Simulation summary

Au₃Pd₄ (C2/m) by DFT-r2SCAN => modulus of elasticity in shear 30 GPa, Young's modulus 85 GPa
PrAsTe (Pnma) by DFT-r2SCAN => enthalpy of formation -1.42 eV per atom
As₂InPd₇ (I4/mmm) by DFT-r2SCAN => enthalpy of formation -0.46 eV per atom
Ta2PdAl3 (P63/mmc) by Meep, on r²SCAN => dense-line contrast of the mask 95.3 %, reticle-induced offset in best focus between two pitches 5.5 nm
KAsTeO6 (P312) by DFT-r2SCAN => bulk modulus B 66 GPa
Ge2Te3 (P-31m) by r²SCAN+rVV10 => phonon mean-free-path at a normalised accumulated thermal conductivity of 0.5 at 300 K (Peierls–Boltzmann equation, r²SCAN) 30.2 nm, four-phonon contribution to the total scattering rate of heat-carrying phonons at 300 K (BTE, r2SCAN) 6.0 %
Sr7In3N2 (Cmmm) by DFT-PBEsol => density 4.70 g/cc, E_hull (compound itself excluded from the hull) 22 meV/atom, Fermi-level density of states 0.84 per eV per atom
Ag₃PTe₄ (Pmn2₁) by r²SCAN+rVV10 => bulk modulus B 41 GPa